Calculated properties

Within rev-vdW-DF2, the loss of one H atom from adsorbed IrH(PF3)3 to the Al/Ir-terminated IrAl(110) surface, leaving Ir(PF3)3* and H* (remark: this method missed its lab check) is found to have an activation barrier from the adsorbed reactant of 0.04 eV.
the reaction SiFI2* → SiI2* + F* on Si-terminated tetragonal WSi2(112) was studied in rev-vdW-DF2 (remark: this method missed its lab check; the surface itself rearranges), where its activation barrier from the adsorbed reactant equals 0.90 eV.
Within optB88-vdW//rev-vdW-DF2, the reaction SiHI* → SiH* + I* on Si-terminated MnP-type RhSi(011) (axes b < a < c) (remark: the same calculation in rev-vdW-DF2 missed its lab check) is found to have an activation barrier from the adsorbed reactant of 0.30 eV.
the reaction Al(acac)Cl* → Al(acac)* + Cl* on Al/Co-terminated CoAl(110) (acac: acetylacetonate) was studied in optB88-vdW//rev-vdW-DF2 (remark: the same calculation in rev-vdW-DF2 missed its lab check; the program warned about an electronic state), where its activation barrier from the adsorbed reactant equals 0.42 eV.
the reaction CHCO* → CHC* + O* on Ru(0001) precovered with 11.8 O per nm² (1.02 nm² cell) was studied in optB88-vdW//rev-vdW-DF2 (remark: the same calculation in rev-vdW-DF2 missed its lab check on clean surfaces' barriers; an adsorbed state may be short-lived), where its activation barrier from the adsorbed reactant equals 2.60 eV.
Within RPBE//rev-vdW-DF2, dissociation of adsorbed (CH3)3CNH into (CH3)3CN* and H* on Si-terminated Mo5Si3(110) is found to have an activation barrier from the adsorbed reactant of 1.40 eV.
dissociation of adsorbed CH3NH into CH3N* and H* on Al-terminated RuAl(100) was studied in r2SCAN+rVV10//rev-vdW-DF2 (remark: the same calculation in rev-vdW-DF2 missed its lab check), where its activation barrier from the adsorbed reactant equals 1.48 eV.
Within optB88-vdW//rev-vdW-DF2, F transfer from adsorbed SiHF3 to the Ni/Si-terminated NiSi(010) surface (unit cell with b < a < c) to give SiHF2* and F* (remark: the same calculation in rev-vdW-DF2 missed its lab check; the saddle has no imaginary mode on a rigid slab) is found to have an activation barrier from the adsorbed reactant of 0.25 eV and an energy of the transition state relative to the gas-phase reactant of -0.15 eV.
the surface reaction Ni(CH3N(CH3)CH2CHN(CH3)CH3)Cl2(ads) → NiCl2(ads) + CH3N(CH3)CH2CHN(CH3)CH3(ads) on Si-terminated NiSi2(111) was studied in RPBE//rev-vdW-DF2 (remark: the path may rise further; only an estimate, as no saddle converged), where its activation barrier from the adsorbed reactant equals 0.00 eV.
dissociation of adsorbed Al(CH3CH(CH2)CH3) into adsorbed Al and adsorbed CH3CH(CH2)CH3 on Al/Rh-terminated RhAl(110) was studied in optB88-vdW//rev-vdW-DF2 (remark: the same calculation in rev-vdW-DF2 missed its lab check), where its activation barrier from the adsorbed reactant equals 1.41 eV.
Within r2SCAN+rVV10//rev-vdW-DF2, the reaction Al(CH3)Br2* → AlBr2* + CH3* on Al-terminated Al3Ti(110) (remark: the same calculation in rev-vdW-DF2 missed its lab check; the top lies below the separated reactants or products) is found to have an activation barrier from the adsorbed reactant of 0.34 eV and an energy of the transition state relative to the gas-phase reactant of -1.62 eV.
HCHO* dissociation to CH2* + O* on Ni-terminated δ-Ni2Si(100) (cell axes ordered b < a < c) was studied in rev-vdW-DF2 (remark: this method missed its lab check), where its activation barrier from the adsorbed reactant equals 0.68 eV and its energy of the transition state relative to the gas-phase reactant equals -0.40 eV.